First-principles data

| crystal | case | theory | remark | C 1s binding energy (referenced to the vacuum level of the adsorbate-free surface, calibrated to one measured line) [eV] |
|---|---|---|---|---|
| OH-terminated α-cristobalite SiO₂(101) bearing 4.9 single Si–OH groups per square nanometer | C atom (in C5MoO5; bonded to O and Mo; C-O 1.15 Å, C-Mo 1.96 Å) of the adsorbed product of the step Mo(CO)6 → Mo(CO)5* + CO, coverage = 0.61/nm2 | r²SCAN ΔSCF on r²SCAN+rVV10 geometries | its lab check passed, but had no case like this; the product may have lower forms | 291.80 |